Ga₂TeSe (space group R3m), 2D form, 2 ML; PBE+D3(BJ); hole mass (harmonic mean over directions): 0.206 m_e